| compound | space group | theory | result |
|---|---|---|---|
| CrPd14Au | P4/mmm | DFT (r2SCAN) | nearest neighbours (Pd–Pd) 2.74 Å; nearest neighbours (Cr–Pd) 2.75 Å; nearest neighbours (Pd–Au) 2.78 Å |
| CaPd2Sn4Sr | #38 | DFT (r2SCAN) | electrons per atom (filled shells, Pd 4d) 9.4; band centre from the Fermi level (filled shells, Pd 4d) -3.52 eV; electrons per atom (filled shells, Sn 5s) 1.6; band centre from the Fermi level (filled shells, Sn 5s) -7.38 eV; electrons per atom (filled shells, Sn 5p) 3.0; band centre from the Fermi level (filled shells, Sn 5p) -2.88 eV |